{"compound": "orthorhombic TiSi (titanium monosilicide)", "space_group": "Pnma", "system": "randomly distributed substitutional N on Si sites, defect-to-lattice-site ratio 6.2:100, corresponding to 12% of the silicon positions", "method": "r²SCAN on PBEsol geometries", "remark": "many defects may have changed form on relaxing", "approximate Ti share of the projected DOS at the Fermi level [%]": 94, "approximate Si share of the projected DOS at the Fermi level [%]": 5, "approximate N share of the projected DOS at the Fermi level [%]": 1}
{"compound": "Si(100)-(2×1) surface with one NH2 and one H per dimer (all NH2 on the same side of the dimer row)", "system": "etch step (*Si)2(*SiH)Si(NH2) + HF(g) + HF(g) → (*Si)2(*SiH)SiF + HF(g) + NH3(g) (HF replacing NH2, with a second HF as the proton's relay), supercell cross-section 1.18 nm²", "method": "HSE06-D3(BJ)//r²SCAN+rVV10", "remark": "r2SCAN+rVV10 missed its lab check on barriers; a higher saddle may lie on the way; the saddle covers only a later part of the step", "energy barrier from the adsorbed reactants to the transition state [eV]": 0.46, "barrier height relative to the separated reactants [eV]": -1.09, "effective activation energy E_a,eff (largest rise from any state to any subsequent state, desorption included) [eV]": 0.81}
{"compound": "arsenic substituted on an Si site at the coincidence interface of tetragonal MoSi2(110) with N-terminated wurtzite-structure AlN(000-1)", "system": "substitutional on Si (0.8 Å from the interface plane, one solute per 0.71 nm²), 4:9 commensurate cells, misorientation 0.1°, AlN strains -2.8% and -3.1%", "method": "r²SCAN", "remark": "not checked against measurements; an idealized interface, with no sites tried inside the AlN", "solute binding energy relative to a substitutional site in bulk MoSi2, negative if bound [eV]": -0.59}
{"compound": "pristine β-Si3N4(0001)", "system": "surface Si atom (bonded to 3 N, and to C of the adsorbate; 0.2 Å below the adsorbate-free surface's top heavy atom; one of 2 alike) beside reacted GaEt3 (split into C2H5Ga (on N) and 2 × C2H5 (on Si)), surface coverage 0.67 nm⁻²", "method": "r²SCAN+rVV10", "remark": "the surface is metastable, as it has a lower form; other products may be lower", "Si-N bond length (min) [Å]": 1.71, "longest Si-N bond distance [Å]": 1.80, "Si(surface)-C(adsorbate) bond distance [Å]": 1.88}
{"compound": "CH3N(CH3)CH2CH(a) → CH3N(CH3)CHCH(a) + H(a) on CoSi2(110)-Co/Si", "method": "harmonic transition-state theory on RPBE//rev-vdW-DF2", "base-10 logarithm of the forward reaction rate constant in s⁻¹ at 200 °C": 5.2, "base-10 logarithm of the forward reaction rate constant in s⁻¹ at 300 °C": 6.6, "base-10 logarithm of the forward reaction rate constant in s⁻¹ at 400 °C": 7.6, "log10 of the backward rate constant in site⁻¹ s⁻¹ at 300 °C and unit coverages": 3.8}
{"compound": "hydroxylated α-Al2O3(0001), with 15.3 bridging OH per nm²", "system": "O atom (in a molecule with no bond to the surface; bonded to C; accepting 2 H bonds from O) of intact adsorbed butanal, coverage 0.73 per nm²", "method": "HSE06 ΔSCF on r²SCAN+rVV10 geometries", "remark": "not checked against measurements; less sure, as electrons probably drifted into a level that the hole pulls down", "core-level O 1s binding-energy shift (relative to O bonded to C in gaseous butanal) [eV]": -1.38}
{"compound": "pristine Co(0001)", "system": "surface Co atom (bonded to 9 Co, and to N of the adsorbate; 0.3 Å above the adsorbate-free surface's top heavy atom) beside intact adsorbed NMe3, surface coverage 1.19 nm⁻²", "method": "RPBE ΔSCF on r²SCAN+rVV10 geometries", "remark": "its lab check passed, but had no case like this; about the mean of a spin-split line", "Co 2p3/2 core-level shift with respect to the substrate line [eV]": -0.16}
{"compound": "amorphous Ga2O3", "system": "mean spectrum of 8 random O atoms, defect-free, quenched sample 8, 1 eV broadening, energy scale calibrated to ZnO's measured peak", "method": "LAK with a full core hole on r²SCAN geometries", "remark": "not checked against measurements; a learned potential made the glass", "maximum cross-section σ_max of the 1st of 2 O K-edge absorption peaks [Mb]": 1.11, "maximum cross-section σ_max of O K-edge absorption peak 2 of 2 [Mb]": 0.72}
{"compound": "MoO2Cl2 adsorbed on the clean IrO2(110) surface", "system": "undissociated, 0.83 molecules/nm²", "method": "rev-vdW-DF2", "remark": "the thin slab distorts; at best metastable, as a reacted form is lower in r2SCAN+rVV10", "shortest bond from adsorbate O to surface Ir [Å]": 2.00}
{"compound": "H-terminated Ge(100)-(2×1) (one H per dimer atom)", "system": "O atom (bonded to 2 Ge of the surface) of reacted RuO4 (split into GeHO3Ru (with GeH from the slab, on Ge) and O (on Ge)), surface coverage 0.78 nm⁻²", "method": "r²SCAN on r²SCAN+rVV10 geometries", "remark": "other products may be lower", "ground-state q_Bader(O) [e]": -1.27, "Bader atomic charge q(O) in the core-hole final state, hole charge counted [e]": -0.80, "increase in the adsorbate's Bader electron population with the core hole (an overestimate of the charge transfer)": 0.56}
{"compound": "anatase titanium dioxide", "space_group": "I41/amd", "system": "Zn atom occupying a Ti lattice site, spin-polarized, total moment 1 μB at charge state -1 and 0 μB at charge state -2", "method": "DD-r²SCAN", "remark": "one charge is never the lowest (negative U)", "(1-/2-) defect level above the top of the valence band [eV]": 1.23, "(1-/2-) defect level below the bottom of the conduction band [eV]": 2.74}
{"compound": "amorphous In-Zn oxide (In:Zn = 1:5)", "system": "O atom (neighbours Zn at 2.02 Å (which has 4 O), Zn at 2.03 Å (4 O), Zn at 2.11 Å (4 O), In at 2.23 Å (5 O)), defect-free, quenched sample 3, 1 eV broadening, energy scale calibrated to ZnO's measured peak", "method": "r²SCAN with a full core hole", "remark": "such values missed their lab check; a learned potential made the glass", "O K-edge onset energy (σ = 0.25 Mb) [eV]": 531.57, "O K-edge XAS centroid (528–548 eV) [eV]": 538.29, "X-ray absorption peak energy E_p (O K edge, 1st of 3 peaks) [eV]": 534.2, "position of the 2nd of 3 oxygen K-edge absorption peaks [eV]": 538.2, "energy position of peak 3 of 3 in the O K-edge absorption spectrum [eV]": 546.7}